DFT results

According to LAK on r²SCAN geometries, an H atom (of a hydroxyl; nearest O at 0.974 and 2.32 Å; its O has Ga at 1.88 Å (which has 4 O), Zn at 2.09 Å (5 O), Zn at 2.25 Å (5 O)) at interstitial H (charge +1; as a hydroxyl; nearest metals Ga at 2.4 Å, Zn at 2.5 Å, Zn at 2.7 Å, Zn at 2.8 Å and Ga at 3.0 Å) in amorphous InGaZnO4 (a-InGaZnO4) (remark: such values missed their lab check, which had only other elements; a learned potential made the glass) has a ²H C_Q of 0.272 MHz and an asymmetry parameter η of the electric field gradient tensor of 0.05.